{"formula": "Mn", "sg": "I4/mmm, tetragonal", "case": "at 6 GPa", "xc": "PET-OMat-S (machine-learned potential)", "enthalpy difference with respect to bcc [meV atom⁻¹]": -57.63}